First-principles data

amorphous Al2O3, reaction Al-O + NH3 → Al-NH2 + H-O of one molecule with one Al-O bond, mean over 3 typical bonds
functional: r2SCAN+rVV10
remark: barely checked against measurements; a learned potential made the glass; probably about 0.2 eV too low, to judge by coupled cluster on molecules; the search is unsure in glasses with a metal; at some sites the attacked bond doesn't fully break; at some sites a higher saddle may lie on the way
relative TS energy ΔETS (w.r.t. the gas-phase reactant and guest-free glass): 2.41 eV

amorphous SiO₂ surface with an OH density of 4.1 nm⁻², reaction O-H* + Ru(EtCp)2 → O-Ru(EtCp)* + EtCpH (Ru(EtCp)2 = bis(ethylcyclopentadienyl)ruthenium) at a full inhibitor layer of dichlorodimethylsilane (bound by SiMe2Cl2 + H* → SiC2H6Cl* + HCl; 2.8 per nm²), less one molecule per cell,, 1.45 nm² of surface per supercell
functional: r2SCAN+rVV10
remark: not checked against measurements; one patch of a glass that a learned potential made; the slab has a lower form
ΔETS (vs. separated reactants): 1.63 eV
barrier height measured from the adsorbed state: 2.47 eV
reaction energy to the adsorbed products, relative to the separated reactants: 0.98 eV
energy of the separated products relative to the separated reactants: 1.87 eV

bare W(110), reaction MoCl5 → MoCl4* + Cl* at a full inhibitor layer of trimethylamine (bound by NMe3 → C3H8N* + ½ H2; 3.4 per nm²), 1.48 nm² cell
functional: rev-vdW-DF2//r2SCAN+rVV10
remark: not checked against measurements
ΔETS (vs. separated reactants): -3.15 eV
barrier height measured from the adsorbed state: 0.28 eV
increase in TS energy caused by the inhibitor, relative to the uninhibited surface, each at its best site: 2.99 eV
reaction energy to the adsorbed products, relative to the separated reactants: -3.06 eV

OH- and NH-terminated β-Si₃N₄(0001) (6.0 OH/nm², 6.0 NH/nm²), reaction O-H* + Hf(NMe2)4 → O-Hf(NMe2)3* + HNMe2 (Hf(NMe2)4 = tetrakis(dimethylamido)hafnium) at a full inhibitor layer of (dimethylamino)trimethylsilane (bound by SiMe3(NMe2) + H* → SiC3H9* + C2H7N; 2.0 per nm²), 1.50 nm² of surface per supercell
functional: ωB97M-V//r2SCAN+rVV10
remark: not checked against measurements; from a constrained structure, not a true saddle; the slab has a lower form
ΔETS (vs. separated reactants): 0.45 eV
barrier height measured from the adsorbed state: 1.06 eV
increase in TS energy caused by the inhibitor, relative to the uninhibited surface, each at its best site: 1.31 eV

bare Ru(0001) slab, reaction [C2F3O2]* + Ru(tmm)(CO)3 → [C2F3O2]Ru(tmm)(CO)2* + CO (Ru(tmm)(CO)3 = tricarbonyl(trimethylenemethane)ruthenium) at a full inhibitor layer of CF3COOH (bound by CF3COOH → C2O2F3* + ½ H2; 6.3 per nm²), less one molecule per cell,, 1.57 nm² of surface per supercell
functional: optB88-vdW//r2SCAN+rVV10
remark: not checked against measurements; a higher saddle may lie on the way; an unconfirmed saddle
ΔETS (vs. separated reactants): 2.14 eV
barrier height measured from the adsorbed state: 2.58 eV

amorphous HfO₂ surface with an OH density of 6.7 nm⁻², reaction O-[C5H13O2Si]* + MoO2Cl2 → O-MoO2Cl* + [C5H13O2Si]Cl* at a full inhibitor layer of trimethoxy(propyl)silane (bound by Si(nPr)(OMe)3 + H* → SiC5H13O2* + CH4O; 2.5 per nm²), less one molecule per cell,, 1.19 nm² of surface per supercell
functional: ωB97M-V//r2SCAN+rVV10
remark: not checked against measurements; one patch of a glass that a learned potential made
ΔETS (vs. separated reactants): -0.06 eV
barrier height measured from the adsorbed state: 1.46 eV
reaction energy to the adsorbed products, relative to the separated reactants: -1.00 eV